rSCAN gives the (110) surface of Cs2SrSn2S4 (space group C2/m) (7.9 Å film) (remark: doubtful: it includes the strain energy of another functional's geometry) a surface energy of 0.19 J/m2.
r2SCAN predicts that the (010) surface of FeCo2B (space group Pnma) (16.3 Å film) has a surface energy of 2.92 J/m2.
HSE06 predicts that the Li₂SrSe₂ (112̄0) surface (space group P3̄m1, no. 164) (d_slab = 8.6 Å) has a surface energy of 0.55 J/m2.
PBEsol predicts that the Pt₅Cu (110) surface (space group C2/m, no. 12) (d_slab = 10.7 Å) has a surface energy of 2.15 J/m2.
optPBE-vdW predicts that the (10-10) surface of Sc2Rh4ZnSn (space group R-3m) (3.8 Å film) (remark: doubtful: it includes the strain energy of another functional's geometry) has a surface energy of 1.76 J/m2.
PET-OMat-S (machine-learned potential) gives the pyrite-type PdSe₂ (010) surface (d_slab = 12.0 Å) a surface energy of 0.20 J/m2.
HSE06 gives the ScFe₄As₂ (100) surface (space group P4₂/mnm, no. 136) (d_slab = 10.4 Å) (remark: doubtful: it includes the strain energy of another functional's geometry) a surface energy of 1.22 J/m2.
PET-MAD-S 1.6 (machine-learned potential) gives the (001) surface of Y2Pt2In3 (space group C2/m) (13.6 Å film) a surface energy of 1.15 J/m2.